We ran PBEsol on ordered Mg0.5Zn0.5O [I-42d, No. 122] ((001) plane strained biaxially by -0.75%) and found that its electron effective mass is 0.27 m_0. We ran MVS on Y3Sc2AlN6 [Pmm2] and found that its electron effective mass is 0.28 m_0. When CaZn2O3 [P3m1, No. 156] (at p = 12 GPa) is calculated with GLLB-SC, the electron effective mass is 0.34 m_0. When Mg5HgS4Te2 [P3m1, No. 156] is calculated with TASK, the electron effective mass is 0.33 m_0. When C4H9N7 [P21/m, No. 11] (at p = 8 GPa) is calculated with HSE06+D3(BJ) (remark: doubtful), the electron effective mass is 3.53 m_0. We ran r2SCAN on LiAgC2 [P-6m2, No. 187] ((0001) plane strained biaxially by +3%) and found that its electron effective mass is 0.35 m_0. When magnesium diarsenate (Mg2As2O7) [C2/m, No. 12] (in the Mg2Ta2O7 lattice) is calculated with HSE06, the electron effective mass is 0.38 m_0. When delafossite copper aluminum dioxide [R-3m, No. 166] (under uniaxial strain of +1% in the [0001] direction) is calculated with LDA, the electron effective mass is 0.71 m_0. We ran r2SCAN on Mg4Zn3O7 [R3m] (-1.5% biaxial strain in the (11-20) plane) and found that its electron effective mass is 0.38 m_0. When M-gadolinium orthoniobate (under uniaxial strain of +2% in the [010] direction) is calculated with r2SCAN (remark: doubtful), the electron effective mass is 1.25 m_0. We ran r2SCAN on La3CuHfSe7 [P63, No. 173] and found that its electron effective mass is 0.78 m_0. When InGa7Se5S3 [P3m1, No. 156] ((0001) plane strained biaxially by -1.5%) is calculated with rev-vdW-DF2, the electron effective mass is 0.15 m_0. When C8H8OSe2 [P-1, No. 2] (at p = 2 GPa) is calculated with LDA (remark: doubtful), the electron effective mass is 3.47 m_0. When MgIn2SiO6 [R-3, No. 148] (in the MgY2SiO6 lattice) is calculated with TASK, the electron effective mass is 0.35 m_0. When hexagonal La2O3 [P-3m1] (+3.6% shear strain between [0001] and [1-100]) is calculated with WC (remark: doubtful), the electron effective mass is 1.36 m_0. We ran HSE06 on LiGaC4N4 [P-43m, No. 215] and found that its electron effective mass is 2.00 m_0. We ran HSE06 on Li7TaO6 [R3, No. 146] ((10-10) plane strained biaxially by -0.5%) (remark: doubtful) and found that its electron effective mass is 2.41 m_0. When Cs2ScI5 [P4/mmm, No. 123] (under uniaxial strain of -0.75% in the [001] direction) is calculated with LAK (remark: doubtful), the electron effective mass is 2.65 m_0. When MgAg2HfSe4 [I-4, No. 82] is calculated with r2SCAN, the electron effective mass is 0.67 m_0. When elemental bromine (Br) [Cmce, No. 64] (at p = 4 GPa) is calculated with r²SCAN+rVV10, the electron effective mass is 3.10 m_0. We ran PBEsol on monoclinic yttrium sesquioxide and found that its electron effective mass is 1.06 m_0. We ran r2SCAN on WTe2 [P-6m2] (-1.5% biaxial strain in the (0001) plane, other dimensions held) and found that its electron effective mass is 0.44 m_0. When MgTl2CdF6 [P4/mmm] (at 12 GPa) is calculated with PBEsol, the electron effective mass is 0.41 m_0. We ran HSE06+D3(BJ) on C22H14N2O2S [C2/c, No. 15] ((100) plane strained biaxially by +1.6%) (remark: doubtful) and found that its electron effective mass is 3.91 m_0.